Relaxed structures from a DFT study of these cases:
- P on Si's site with added H near the interface of Si4O5N2 on Si(001)
- P on Si's site near the interface of Si4O5N2 on Si(001)

They can include metastable forms and reference structures, such as a clean host or a free molecule. Learned potentials proposed many of the starting structures, and made any amorphous part.

A periodic cell (H7N22O54PSi153, charge +1, net moment 1 μB), relaxed in r2SCAN:
237
Lattice="11.5491 0 0 0 11.5491 0 -0.5436 -0.5228 28.8671" pbc="T T T"
O 10.902 7.31 0.16
O 0.389 11.338 0.298
O 3.305 11.317 0.333
Si 10.293 11.421 0.477
Si 2.191 3.546 0.612
Si 9.29 3.855 0.581
O 5.157 6.016 0.59
Si 4.579 7.527 0.641
Si 4.951 11.254 0.613
Si 5.201 3.281 0.803
Si 9.455 7.447 0.992
Si 2.277 7.571 1.002
Si 1.84 11.338 1.11
Si 9.557 1.786 1.807
O 5.565 8.068 1.825
Si 5.47 5.225 2.033
Si 1.788 5.507 2.01
Si 9.54 9.577 1.952
Si 5.492 1.458 2.125
Si 1.83 1.823 2.216
Si 9.358 5.523 2.239
Si 5.535 9.654 2.283
Si 1.815 9.401 2.371
Si 7.586 1.705 3.259
Si 11.352 1.844 3.4
Si 11.398 5.537 3.414
Si 7.378 5.591 3.428
Si 7.614 9.64 3.39
Si 3.643 5.532 3.495
Si 11.332 9.44 3.497
Si 3.695 1.708 3.61
Si 3.684 9.544 3.729
Si 7.499 3.63 4.736
Si 7.496 7.596 4.707
Si 7.587 -0.082 4.818
Si 11.36 7.478 4.799
Si 11.369 11.427 4.774
Si 3.702 3.661 4.913
Si 11.379 3.684 4.856
Si 3.701 7.487 4.866
Si 3.647 11.427 5.04
Si 9.413 7.503 6.124
Si 5.649 3.638 6.217
Si 1.749 3.653 6.23
Si 9.418 3.67 6.162
Si 1.739 7.507 6.174
Si 5.641 7.529 6.182
Si 1.673 11.409 6.242
Si 5.662 11.4 6.216
Si 9.485 11.414 6.183
Si 5.654 5.597 7.548
Si 9.428 5.601 7.533
Si 1.722 9.446 7.525
Si 9.46 9.446 7.496
Si 5.624 9.455 7.547
Si 5.638 1.733 7.6
Si 1.734 1.75 7.608
Si 9.466 1.757 7.566
Si 1.752 5.6 7.568
Si 3.688 1.712 8.919
Si 7.557 1.699 8.946
Si 3.705 5.601 8.908
Si 7.545 5.594 8.943
Si 11.364 5.601 8.915
Si 7.556 9.448 8.893
Si 11.37 9.449 8.891
Si 3.658 9.462 8.865
Si 11.374 1.738 8.952
Si 3.696 3.643 10.249
Si 3.674 7.562 10.246
Si 7.547 3.634 10.257
Si -0.16 3.661 10.276
Si 7.549 7.55 10.272
Si -0.154 7.552 10.264
Si -0.158 11.344 10.304
Si 3.672 11.341 10.284
Si 7.551 11.322 10.327
Si 1.78 3.613 11.621
Si 5.623 3.621 11.598
Si 9.459 3.601 11.607
Si 5.6 7.622 11.599
Si 9.485 7.573 11.622
Si 1.766 7.519 11.65
Si 1.773 11.331 11.685
Si 5.583 11.316 11.659
Si 9.49 11.324 11.695
Si 5.583 5.636 12.796
Si 9.512 5.58 12.825
Si 1.782 5.539 12.946
Si 1.755 1.712 13.045
Si 5.589 1.695 12.988
Si 9.466 1.709 13.034
Si 1.816 9.416 13.082
Si 9.496 9.425 13.116
Si 5.613 9.462 13.135
Si 7.545 5.752 14.02
Si -0.187 5.396 14.239
Si 3.752 5.568 14.245
Si -0.175 1.642 14.435
Si 3.699 1.712 14.399
Si 7.504 1.696 14.359
Si -0.089 9.33 14.471
Si 7.572 9.602 14.516
Si 3.691 9.386 14.561
Si 7.37 3.835 15.257
Si 0.015 7.242 15.617
Si 7.543 7.525 15.577
Si 3.711 3.696 15.68
Si -0.159 -0.286 15.837
Si 3.706 -0.155 15.842
Si -0.25 3.565 15.794
Si 3.691 7.32 15.827
Si 7.632 -0.019 16.045
Si 9.095 3.858 16.74
Si 5.673 4.414 16.777
Si 9.521 7.077 16.774
Si 1.785 4.241 16.918
P 1.801 6.564 16.912
Si 5.772 6.764 16.941
H 1.739 1.656 17.023
Si 1.734 0.156 17.098
Si 5.581 -0.021 17.293
N 9.272 5.433 17.409
Si 9.687 -0.029 17.48
O 8.34 2.755 17.761
O 5.349 10.136 18.187
O 6.092 3.959 18.331
H -0.054 8.203 18.273
O 0.781 8.716 18.292
N 5.67 1.368 18.403
N 9.784 7.652 18.437
O 10.269 1.138 18.515
O 2.017 3.755 18.476
O 6.27 6.958 18.495
O 9.404 10.257 18.461
Si 6.938 2.595 18.59
Si 9.665 6 18.953
O 11.096 5.437 19.439
O 3.228 8.807 19.352
Si 9.342 8.977 19.447
Si 1.834 0.073 19.466
Si 4.351 9.987 19.485
N 3.566 -0.014 19.588
Si 1.623 8.644 19.678
Si 4.556 1.387 19.772
Si 7.101 7.047 19.89
Si 10.857 1.431 20.025
N 1.034 1.622 19.966
Si 1.95 3.149 19.989
N 7.76 8.654 20.019
O 7.442 2.3 20.086
N 8.456 5.919 20.125
N 1.239 10.227 20.348
N 3.502 2.604 20.541
O 1.252 7.239 20.511
O 5.317 9.657 20.748
O 7.485 -0.319 20.796
Si 0.435 5.795 20.756
O 10.355 9.154 20.755
O 10.532 0.142 20.939
O 10.133 2.627 20.857
O 1.384 4.436 20.906
H 6.099 6.816 20.929
Si 6.922 9.732 21.047
Si 7.05 1.19 21.226
N 5.37 1.221 21.332
Si -0.184 10.356 21.282
Si 9.011 5.67 21.736
N 10.755 5.927 22.004
H 2.878 0.61 22.056
Si 3.879 1.681 22.053
Si 9.261 2.704 22.252
O 8.626 4.189 22.262
O 8.021 1.659 22.429
O 8.087 6.732 22.537
O 7.221 9.28 22.586
O 0.3 10.506 22.824
Si 7.195 7.828 23.31
O 5.617 7.407 23.369
O 10.205 2.427 23.531
O 3.957 2.082 23.636
H 1.273 4.77 23.724
Si 10.97 6.202 23.702
O 10.821 7.783 24.071
O 2.491 -0.023 24.344
H 7.066 4.414 24.313
N 0.86 5.488 24.305
O 3.212 8.113 24.341
Si 0.958 10.97 24.253
O 9.648 5.577 24.432
Si 4.686 7.519 24.687
O 0.086 0.65 24.828
Si 3.573 1.069 24.894
N 7.827 7.772 24.904
Si 10.446 1.724 24.966
N 7.106 4.977 25.151
N 0.874 9.53 25.168
Si 8.384 6.111 25.299
Si 10.901 8.792 25.345
O 4.893 0.281 25.412
O 4.582 6.037 25.379
O 9.78 9.951 25.413
O 9.153 0.954 25.571
Si 2.189 8.536 25.551
N 5.37 8.625 25.817
O 10.851 2.89 25.994
Si 1.347 5.58 25.961
Si 7.051 8.844 26.025
N 7.257 10.565 26.013
O 3.023 1.98 26.114
Si 5.731 5.16 26.153
O 1.798 7.11 26.219
Si 8.88 11.045 26.22
O 2.476 4.5 26.398
Si 5.917 -0.071 26.637
O 10.858 7.956 26.725
O 2.961 9.403 26.665
N 5.1 3.686 26.782
N 8.868 6.172 26.928
Si 3.403 3.307 26.993
N 0.009 5.299 27.015
Si 4.454 9.107 27.169
O 6.48 1.305 27.287
Si -0.416 3.672 27.364
O 6.289 6.041 27.412
Si 10.452 6.545 27.419
O 7.449 8.393 27.544
O 9.223 11.043 27.815
Si 6.088 2.764 27.904
Si 7.622 6.806 27.932
N 5.101 10.545 27.878
O 0.729 2.843 28.146
O 4.372 7.892 28.218
O 7.46 3.437 28.44
O 9.939 3.679 28.426
H 1.209 7.3 28.519
N 3.195 2.984 28.713

A periodic cell (H7N22O54PSi153, charge +1, net moment 1 μB), relaxed in r2SCAN:
237
Lattice="11.5491 0 0 0 11.5491 0 -0.5436 -0.5228 28.8671" pbc="T T T"
O 10.91 7.308 0.169
O 0.397 11.341 0.29
O 3.31 11.319 0.321
Si 10.303 11.42 0.485
Si 2.198 3.55 0.628
Si 9.297 3.853 0.586
O 5.158 6.019 0.587
Si 4.578 7.53 0.646
Si 4.952 11.251 0.62
Si 5.208 3.283 0.816
Si 9.463 7.449 1.005
Si 2.277 7.578 1.007
Si 1.848 11.342 1.109
Si 9.564 1.786 1.805
O 5.559 8.066 1.833
Si 5.474 5.231 2.032
Si 1.791 5.512 2.007
Si 9.551 9.581 1.952
Si 5.492 1.455 2.125
Si 1.838 1.821 2.214
Si 9.365 5.521 2.24
Si 5.538 9.657 2.279
Si 1.821 9.413 2.369
Si 7.588 1.71 3.255
Si 11.358 1.848 3.401
Si 11.403 5.546 3.418
Si 7.381 5.599 3.425
Si 7.619 9.644 3.384
Si 3.646 5.545 3.495
Si 11.341 9.443 3.501
Si 3.699 1.715 3.614
Si 3.692 9.554 3.73
Si 7.5 3.635 4.729
Si 7.498 7.603 4.702
Si 7.588 -0.077 4.811
Si 11.36 7.485 4.8
Si 11.37 11.435 4.771
Si 3.704 3.671 4.907
Si 11.382 3.689 4.851
Si 3.701 7.498 4.862
Si 3.647 11.438 5.039
Si 9.412 7.513 6.125
Si 1.751 3.664 6.227
Si 5.65 3.65 6.211
Si 9.419 3.68 6.157
Si 1.74 7.516 6.174
Si 5.642 7.54 6.178
Si 1.674 11.418 6.242
Si 5.664 11.409 6.212
Si 9.485 11.423 6.181
Si 5.657 5.607 7.543
Si 9.425 5.61 7.53
Si 1.717 9.456 7.522
Si 5.623 9.464 7.543
Si 9.455 9.456 7.496
Si 5.638 1.744 7.591
Si 1.733 1.76 7.604
Si 9.462 1.768 7.562
Si 1.752 5.61 7.565
Si 3.69 1.726 8.912
Si 7.551 1.722 8.945
Si 11.372 1.752 8.947
Si 3.707 5.611 8.903
Si 7.542 5.606 8.942
Si 11.362 5.609 8.912
Si 3.656 9.475 8.86
Si 7.55 9.462 8.894
Si 11.367 9.461 8.89
Si 3.699 3.653 10.245
Si 3.673 7.574 10.24
Si -0.166 3.672 10.276
Si 7.539 3.654 10.265
Si -0.161 7.563 10.259
Si 7.545 7.56 10.272
Si 7.544 11.342 10.322
Si -0.164 11.359 10.3
Si 3.672 11.354 10.277
Si 1.78 3.621 11.61
Si 5.613 3.643 11.612
Si 9.456 3.613 11.609
Si 1.761 7.532 11.639
Si 5.593 7.638 11.599
Si 9.48 7.585 11.62
Si 1.772 -0.199 11.674
Si 5.579 -0.207 11.656
Si 9.481 -0.202 11.689
Si 9.492 5.593 12.827
Si 5.577 5.663 12.815
Si 1.772 5.549 12.932
Si 1.754 1.726 13.044
Si 5.589 1.713 12.998
Si 9.456 1.725 13.041
Si 1.814 9.432 13.064
Si 9.48 9.446 13.101
Si 5.623 9.483 13.126
Si 7.537 5.761 14.035
Si -0.193 5.384 14.223
Si 3.721 5.587 14.259
Si -0.176 1.652 14.426
Si 3.695 1.731 14.4
Si 7.5 1.705 14.371
Si -0.101 9.376 14.435
Si 3.694 9.43 14.537
Si 7.572 9.618 14.52
Si 7.361 3.843 15.272
Si -0.052 7.283 15.545
Si 7.545 7.54 15.584
Si 3.703 3.713 15.697
Si -0.165 -0.268 15.835
Si 3.719 -0.134 15.844
Si -0.279 3.564 15.801
Si 3.743 7.39 15.823
Si 7.633 -0.014 16.057
P 1.786 6.548 16.697
Si 9.079 3.863 16.758
Si 5.665 4.415 16.796
Si 9.51 7.075 16.789
Si 1.757 4.173 16.946
H 1.738 1.662 17.036
Si 5.795 6.761 16.96
Si 1.74 0.157 17.083
Si 5.588 -0.029 17.302
N 9.29 5.436 17.429
Si 9.687 -0.028 17.483
O 8.331 2.76 17.781
O 5.357 10.121 18.191
O 6.077 3.953 18.349
H 0.02 8.119 18.309
O 0.956 8.43 18.276
N 5.669 1.356 18.418
N 9.833 7.655 18.438
O 10.267 1.137 18.52
O 2.001 3.767 18.512
O 6.289 6.952 18.511
O 9.449 10.248 18.467
Si 6.929 2.591 18.608
Si 9.704 6.003 18.968
Si 1.842 0.036 19.444
O 3.289 8.754 19.405
O 11.144 5.455 19.451
Si 9.364 8.969 19.451
Si 4.382 9.966 19.504
N 3.57 -0.049 19.599
Si 1.692 8.567 19.725
Si 4.559 1.359 19.788
Si 7.127 7.043 19.904
Si 10.861 1.404 20.031
N 1.042 1.584 19.963
Si 1.95 3.113 20.017
N 7.78 8.653 20.015
O 7.433 2.303 20.104
N 8.489 5.925 20.133
N 1.223 10.164 20.279
N 3.506 2.576 20.551
O 1.315 7.19 20.595
O 7.51 -0.319 20.796
Si 0.455 5.762 20.803
O 10.37 9.116 20.765
O 5.353 9.657 20.764
O 10.55 0.102 20.93
O 10.143 2.597 20.868
O 1.378 4.386 20.944
H 6.123 6.809 20.94
Si 6.956 9.731 21.057
Si 7.056 1.183 21.239
N 5.374 1.193 21.343
Si -0.162 10.319 21.274
Si 9.024 5.664 21.752
N 10.764 5.908 22.023
H 2.887 0.585 22.067
Si 3.886 1.657 22.071
Si 9.267 2.695 22.263
O 8.628 4.177 22.253
O 8.026 1.65 22.442
O 8.094 6.728 22.538
O 7.26 9.275 22.591
O 0.369 10.484 22.794
Si 7.211 7.826 23.323
O 5.63 7.418 23.369
O 10.211 2.433 23.54
O 3.962 2.074 23.643
Si 10.976 6.192 23.724
H 1.222 4.703 23.768
O 10.829 7.774 24.079
Si 0.979 10.957 24.248
H 7.077 4.4 24.328
N 0.869 5.479 24.314
O 3.223 8.11 24.339
O 2.507 -0.03 24.354
O 9.646 5.567 24.435
Si 4.698 7.518 24.692
O 0.089 0.636 24.79
Si 3.584 1.064 24.912
N 7.838 7.767 24.914
Si 10.461 1.716 24.971
N 7.112 4.973 25.16
N 0.882 9.522 25.163
Si 8.389 6.103 25.315
O 4.909 0.282 25.417
O 4.594 6.034 25.376
Si 10.909 8.786 25.354
O 9.79 9.947 25.415
O 9.169 0.948 25.576
Si 2.201 8.531 25.552
N 5.38 8.623 25.821
O 10.885 2.877 25.994
Si 1.356 5.574 25.974
Si 7.06 8.843 26.035
N 7.267 10.563 26.015
O 3.03 1.978 26.123
Si 5.736 5.156 26.162
O 1.806 7.105 26.216
Si 8.891 11.04 26.228
O 2.485 4.495 26.401
Si 5.929 -0.072 26.649
O 10.869 7.949 26.731
O 2.971 9.402 26.66
N 5.106 3.683 26.788
N 8.877 6.169 26.939
Si 3.41 3.305 27.01
N 0.016 5.293 27.022
Si 4.462 9.107 27.176
O 6.49 1.305 27.293
Si -0.403 3.662 27.372
O 6.297 6.044 27.412
Si 10.461 6.54 27.431
O 7.46 8.391 27.55
O 9.231 11.037 27.819
Si 6.094 2.762 27.918
Si 7.629 6.804 27.945
N 5.109 10.544 27.881
O 0.74 2.839 28.155
O 4.377 7.89 28.218
O 7.465 3.442 28.446
O 9.938 3.666 28.414
H 1.213 7.307 28.522
N 3.201 2.987 28.723

A periodic cell (H7N22O54PSi153, charge +1, net moment 1 μB), relaxed in r2SCAN:
237
Lattice="11.5491 0 0 0 11.5491 0 -0.5436 -0.5228 28.8671" pbc="T T T"
O 10.914 7.292 0.158
O 3.308 11.331 0.337
O 0.398 11.355 0.314
Si 10.301 11.421 0.494
Si 2.199 3.559 0.648
Si 9.299 3.845 0.561
O 5.153 6.025 0.596
Si 4.952 11.256 0.618
Si 4.578 7.538 0.65
Si 5.2 3.283 0.818
Si 9.469 7.448 0.992
Si 2.275 7.595 1.006
Si 1.848 11.358 1.124
Si 9.56 1.793 1.812
O 5.554 8.077 1.842
Si 5.475 5.237 2.037
Si 1.794 5.533 2.02
Si 9.549 9.581 1.959
Si 5.492 1.462 2.139
Si 1.837 1.836 2.243
Si 9.38 5.521 2.224
Si 5.535 9.666 2.294
Si 1.819 9.422 2.384
Si 7.587 1.728 3.265
Si 11.35 1.868 3.41
Si 7.394 5.61 3.413
Si 11.404 5.565 3.419
Si 7.618 9.662 3.393
Si 3.648 5.562 3.499
Si 11.334 9.47 3.511
Si 3.701 1.729 3.629
Si 3.685 9.574 3.744
Si 7.497 3.661 4.734
Si 7.499 7.617 4.702
Si 7.584 -0.056 4.824
Si 11.358 7.507 4.808
Si 11.362 11.458 4.791
Si 3.696 3.695 4.915
Si 11.377 3.716 4.858
Si 3.699 7.515 4.874
Si 3.646 11.455 5.062
Si 9.408 7.544 6.129
Si 5.663 -0.105 6.231
Si 9.474 -0.089 6.2
Si 1.744 3.697 6.233
Si 5.642 3.688 6.208
Si 9.415 3.717 6.158
Si 1.735 7.547 6.183
Si 5.641 7.566 6.18
Si 1.666 -0.097 6.258
Si 5.643 5.639 7.549
Si 9.421 5.643 7.535
Si 1.712 9.487 7.535
Si 5.618 9.491 7.549
Si 9.445 9.488 7.505
Si 1.723 1.802 7.616
Si 5.626 1.796 7.596
Si 9.454 1.818 7.57
Si 1.744 5.641 7.575
Si 3.68 1.782 8.921
Si 7.538 1.804 8.944
Si 7.533 5.647 8.939
Si 3.696 5.652 8.913
Si 11.353 5.652 8.922
Si 3.652 9.511 8.868
Si 7.539 9.497 8.903
Si 11.354 9.501 8.898
Si 11.36 1.807 8.957
Si -0.179 -0.138 10.296
Si 3.661 -0.144 10.27
Si 7.519 -0.131 10.279
Si -0.175 3.723 10.298
Si 3.683 3.705 10.268
Si 7.529 3.724 10.298
Si -0.173 7.604 10.269
Si 3.658 7.612 10.251
Si 7.53 7.586 10.276
Si 5.579 -0.131 11.632
Si 9.434 -0.12 11.642
Si 1.767 3.684 11.642
Si 5.595 3.723 11.644
Si 9.452 3.699 11.647
Si 9.461 7.619 11.626
Si 5.582 7.67 11.606
Si 1.76 -0.143 11.664
Si 1.746 7.584 11.655
Si 5.517 5.729 12.884
Si 9.524 5.665 12.908
Si 1.742 1.771 13.049
Si 5.57 1.775 13
Si 9.426 1.778 13.031
Si 1.756 5.613 12.969
Si 9.41 9.534 13.021
Si 1.797 9.499 13.058
Si 5.631 9.554 13.068
Si 7.519 5.804 14.055
Si -0.149 5.485 14.348
Si -0.203 9.477 14.324
Si -0.209 1.7 14.407
Si 7.478 1.745 14.384
Si 3.683 1.806 14.414
Si 3.656 5.692 14.358
Si 3.739 9.504 14.47
Si 7.549 9.642 14.507
Si 7.315 3.884 15.288
Si -0.08 7.496 15.546
Si 7.521 7.57 15.605
Si 3.622 3.773 15.729
Si -0.198 -0.228 15.787
Si 3.729 -0.092 15.806
Si -0.29 3.56 15.818
Si 3.681 7.56 15.851
Si 7.615 -0.005 16.056
Si 9.057 3.868 16.751
Si 5.605 4.456 16.809
Si 9.511 7.117 16.793
P 1.677 8.3 16.79
Si 1.735 0.118 17.015
H 1.71 1.625 17.037
Si 5.741 6.823 16.967
Si 1.691 4.082 17.058
H 1.571 5.551 17.215
Si 5.57 -0.041 17.311
N 9.315 5.444 17.389
Si 9.682 -0.052 17.481
O 8.295 2.776 17.786
O 5.359 10.097 18.192
O 6.029 3.951 18.347
O 1.381 7.69 18.277
N 5.643 1.335 18.44
N 9.803 7.625 18.434
O 10.239 1.102 18.539
O 6.279 6.968 18.511
O 9.486 10.212 18.456
Si 6.891 2.596 18.616
O 2.022 3.514 18.555
Si 9.716 5.99 18.946
Si 1.839 -0.101 19.364
Si 9.395 8.923 19.437
O 11.128 5.393 19.461
O 3.414 8.638 19.544
Si 4.429 9.913 19.54
N 3.558 -0.136 19.611
Si 1.813 8.328 19.722
Si 4.539 1.286 19.813
Si 7.141 7.043 19.89
N 1.039 1.412 19.99
N 7.803 8.645 20.009
Si 10.861 1.28 20.051
O 7.402 2.306 20.115
Si 1.923 2.954 20.067
N 8.487 5.901 20.111
N 1.184 9.943 20.066
N 3.483 2.469 20.618
O 1.355 7.058 20.697
O 7.568 -0.325 20.79
Si 0.445 5.651 20.814
O 10.369 8.993 20.784
O 5.415 9.675 20.797
O 10.577 -0.052 20.911
O 10.152 2.471 20.9
H 6.147 6.812 20.938
O 1.323 4.243 20.96
Si 7.018 9.725 21.063
Si 7.059 1.158 21.236
Si -0.106 10.164 21.195
N 5.382 1.114 21.356
Si 9.013 5.622 21.724
N 10.749 5.837 22.026
H 2.948 0.442 22.121
Si 3.898 1.557 22.101
O 8.617 4.133 22.217
Si 9.256 2.654 22.264
O 8.01 1.621 22.457
O 8.101 6.676 22.552
O 7.318 9.255 22.598
O 0.545 10.363 22.677
Si 7.232 7.801 23.313
O 5.643 7.418 23.366
O 10.18 2.448 23.565
O 3.954 2.024 23.663
H 1.256 4.714 23.742
Si 10.96 6.147 23.713
O 10.8 7.735 24.06
Si 1.009 10.882 24.169
H 7.07 4.372 24.334
N 0.862 5.454 24.309
O 3.227 8.089 24.338
O 2.516 -0.083 24.392
O 9.648 5.523 24.46
O 0.056 0.549 24.628
Si 4.707 7.508 24.684
Si 3.582 1.024 24.931
Si 10.491 1.666 24.939
N 7.837 7.739 24.918
N 0.876 9.475 25.13
N 7.108 4.944 25.167
Si 8.385 6.075 25.315
Si 10.903 8.744 25.333
O 4.918 0.26 25.434
O 4.597 6.025 25.374
O 9.789 9.909 25.425
Si 2.197 8.497 25.546
O 9.211 0.922 25.599
N 5.38 8.616 25.82
O 11.008 2.78 25.98
Si 1.35 5.545 25.963
Si 7.063 8.826 26.029
N 7.277 10.549 26.026
O 3.031 1.938 26.149
Si 5.731 5.142 26.162
O 1.814 7.071 26.221
Si 8.906 11.013 26.233
O 2.476 4.464 26.396
Si 5.942 -0.085 26.657
O 10.877 7.906 26.712
O 2.959 9.375 26.661
N 5.097 3.668 26.792
N 8.867 6.144 26.944
Si 3.404 3.283 27.009
N 0.007 5.252 27.011
Si 4.457 9.1 27.168
O 6.499 1.294 27.309
Si -0.393 3.613 27.345
O 6.289 6.029 27.417
Si 10.456 6.505 27.419
O 7.456 8.377 27.549
O 9.235 11.012 27.83
Si 6.083 2.752 27.919
Si 7.623 6.79 27.94
N 5.104 10.536 27.886
O 0.723 2.827 28.203
O 4.384 7.892 28.225
O 9.894 3.591 28.325
O 7.43 3.452 28.478
H 1.205 7.327 28.523
N 3.193 2.988 28.733

A periodic cell (H7N22O54PSi153, charge +2), relaxed in r2SCAN:
237
Lattice="11.5491 0 0 0 11.5491 0 -0.5436 -0.5228 28.8671" pbc="T T T"
O 10.908 7.31 0.163
O 0.393 11.339 0.311
O 3.311 11.319 0.347
Si 10.296 11.423 0.475
Si 2.197 3.542 0.607
Si 9.294 3.857 0.579
O 5.164 6.014 0.596
Si 4.589 7.527 0.642
Si 4.958 11.257 0.609
Si 5.209 3.278 0.797
Si 9.46 7.445 0.989
Si 2.284 7.571 1.001
Si 1.845 11.338 1.115
Si 9.56 1.788 1.812
O 5.573 8.07 1.827
Si 5.478 5.223 2.036
Si 1.795 5.507 2.015
Si 9.542 9.576 1.955
Si 5.5 1.46 2.132
Si 1.833 1.826 2.225
Si 9.365 5.524 2.243
Si 5.542 9.653 2.29
Si 1.819 9.395 2.377
Si 7.593 1.706 3.264
Si 11.355 1.845 3.403
Si 11.404 5.534 3.414
Si 7.386 5.588 3.43
Si 7.62 9.641 3.396
Si 3.649 5.527 3.496
Si 11.333 9.443 3.499
Si 3.702 1.707 3.611
Si 3.686 9.541 3.733
Si 7.505 3.63 4.742
Si 7.502 7.596 4.711
Si 7.594 -0.081 4.825
Si 11.367 7.478 4.801
Si 11.374 11.428 4.782
Si 3.707 3.66 4.919
Si 11.383 3.686 4.862
Si 3.709 7.483 4.871
Si 3.655 11.425 5.046
Si 9.419 7.503 6.124
Si 5.654 3.637 6.22
Si 1.755 3.652 6.233
Si 9.424 3.67 6.166
Si 1.745 7.506 6.175
Si 5.647 7.528 6.184
Si 1.679 11.409 6.247
Si 5.669 11.4 6.221
Si 9.489 11.415 6.191
Si 9.434 5.601 7.535
Si 1.73 9.445 7.528
Si 9.466 9.444 7.498
Si 5.643 1.735 7.606
Si 1.741 1.752 7.613
Si 9.472 1.76 7.571
Si 1.757 5.6 7.569
Si 5.656 5.596 7.551
Si 5.631 9.455 7.551
Si 3.694 1.71 8.924
Si 3.709 5.601 8.909
Si 7.55 5.594 8.943
Si 11.369 5.601 8.915
Si 7.563 9.445 8.893
Si 11.376 9.447 8.89
Si 3.666 9.461 8.867
Si -0.169 1.735 8.954
Si 7.562 1.698 8.95
Si 3.679 7.561 10.247
Si 3.699 3.645 10.251
Si 7.55 3.637 10.259
Si -0.153 3.661 10.275
Si 7.552 7.547 10.273
Si -0.148 7.551 10.262
Si -0.15 11.342 10.302
Si 3.68 11.341 10.287
Si 7.558 11.321 10.325
Si 1.783 3.61 11.622
Si 5.625 3.619 11.601
Si 9.465 3.597 11.604
Si 1.77 7.52 11.648
Si 5.604 7.621 11.6
Si 9.491 7.571 11.62
Si 1.779 11.329 11.684
Si 5.594 11.314 11.658
Si 9.497 11.32 11.692
Si 5.582 5.637 12.799
Si 9.516 5.578 12.821
Si 1.784 5.542 12.941
Si 1.761 1.708 13.044
Si 5.596 1.693 12.986
Si 9.471 1.704 13.029
Si 1.823 9.415 13.08
Si 9.501 9.423 13.113
Si 5.621 9.462 13.134
Si 7.55 5.749 14.019
Si -0.184 5.388 14.236
Si 3.746 5.562 14.248
Si -0.171 1.636 14.434
Si 3.707 1.706 14.399
Si 7.513 1.691 14.361
Si -0.084 9.333 14.466
Si 7.58 9.601 14.515
Si 3.699 9.389 14.557
Si 7.372 3.83 15.252
Si 0.015 7.244 15.606
Si 7.551 7.522 15.572
Si 3.719 3.689 15.679
Si 3.711 -0.157 15.844
Si -0.248 3.56 15.789
Si 3.704 7.328 15.826
Si -0.153 11.259 15.836
Si 7.638 -0.024 16.047
Si 9.096 3.855 16.745
Si 5.681 4.41 16.778
Si 9.525 7.072 16.779
Si 1.789 4.222 16.923
P 1.804 6.555 16.872
Si 5.785 6.762 16.944
H 1.732 1.652 17.015
Si 1.739 0.151 17.1
Si 5.587 -0.027 17.299
N 9.282 5.429 17.41
Si 9.694 -0.033 17.484
O 8.342 2.751 17.759
O 5.355 10.129 18.186
O 6.098 3.955 18.329
H -0.04 8.198 18.284
O 0.821 8.669 18.283
N 5.673 1.363 18.403
N 9.796 7.649 18.435
O 10.275 1.137 18.512
O 2.02 3.751 18.479
O 6.283 6.953 18.494
O 9.418 10.25 18.459
Si 6.941 2.588 18.594
Si 9.676 5.997 18.958
O 11.11 5.436 19.437
O 3.243 8.796 19.358
Si 9.349 8.972 19.45
Si 1.841 0.065 19.469
Si 4.361 9.98 19.489
N 3.572 -0.023 19.587
Si 1.64 8.63 19.687
Si 4.562 1.38 19.776
Si 7.109 7.043 19.895
Si 10.863 1.425 20.026
N 1.041 1.613 19.964
Si 1.956 3.14 19.995
N 7.767 8.65 20.018
O 7.448 2.296 20.087
N 8.466 5.917 20.126
N 1.241 10.215 20.339
N 3.509 2.597 20.541
O 1.267 7.227 20.519
O 7.494 -0.322 20.793
Si 0.443 5.786 20.762
O 10.364 9.144 20.754
O 5.329 9.654 20.751
O 10.537 0.131 20.931
O 10.14 2.621 20.856
O 1.388 4.426 20.909
H 6.103 6.81 20.928
Si 6.933 9.73 21.049
Si 7.058 1.186 21.229
N 5.377 1.214 21.333
Si -0.178 10.348 21.282
Si 9.019 5.666 21.74
N 10.762 5.922 22.005
H 2.885 0.606 22.057
Si 3.888 1.677 22.057
Si 9.269 2.7 22.253
O 8.632 4.184 22.261
O 8.029 1.654 22.431
O 8.093 6.728 22.538
O 7.234 9.277 22.587
O 0.311 10.506 22.821
Si 7.203 7.826 23.312
O 5.624 7.409 23.369
O 10.216 2.424 23.529
O 3.965 2.079 23.638
H 1.282 4.768 23.729
Si 10.977 6.199 23.704
O 10.825 7.78 24.073
O 2.498 -0.026 24.346
H 7.071 4.41 24.316
N 0.867 5.487 24.308
O 3.217 8.114 24.343
Si 0.964 10.968 24.254
O 9.655 5.573 24.433
Si 4.692 7.518 24.687
O 0.092 0.647 24.831
Si 3.579 1.065 24.894
N 7.833 7.768 24.907
Si 10.452 1.721 24.965
N 7.113 4.974 25.154
N 0.879 9.528 25.168
Si 8.391 6.107 25.299
Si 10.907 8.79 25.345
O 4.898 0.279 25.416
O 4.588 6.037 25.38
O 9.785 9.948 25.416
O 9.157 0.953 25.57
Si 2.194 8.536 25.553
N 5.377 8.623 25.819
O 10.85 2.888 25.997
Si 1.354 5.58 25.963
Si 7.058 8.842 26.026
N 7.264 10.562 26.017
O 3.029 1.976 26.116
Si 5.737 5.161 26.152
O 1.805 7.109 26.225
Si 8.887 11.044 26.217
O 2.481 4.5 26.404
Si 5.925 -0.072 26.636
O 10.864 7.956 26.728
O 2.965 9.402 26.67
N 5.105 3.685 26.782
N 8.874 6.168 26.93
Si 3.409 3.305 26.989
N 0.016 5.298 27.019
Si 4.459 9.106 27.168
O 6.489 1.302 27.29
Si -0.411 3.672 27.362
O 6.292 6.038 27.416
Si 10.457 6.545 27.419
O 7.455 8.392 27.547
O 9.231 -0.503 27.815
Si 6.096 2.763 27.898
Si 7.626 6.804 27.929
N 5.106 10.545 27.881
O 0.733 2.84 28.146
O 4.38 7.897 28.224
O 7.465 3.438 28.442
O 9.95 3.679 28.435
H 1.214 7.305 28.52
N 3.201 2.98 28.715
